First-principles data

Formula & Symmetry & Theory & Shortest center-to-vertex distance in the Br coordination polyhedron [angstrom] & Maximum first-shell Br–neighbour separation r$_{max}$ [angstrom] \\
\hline
C$_{10}$H$_{10}$Br$_4$ & P2$_1$/c & r2SCAN+D3(BJ) & 1.992 & 1.999 \\
NaGaCl$_3$Br & Cm & r²SCAN & 2.330 & 2.330 \\
C$_{20}$H$_{28}$Br$_2$O$_4$ & P2$_1$/c & HSE06+D3 & 1.885 & 1.885 \\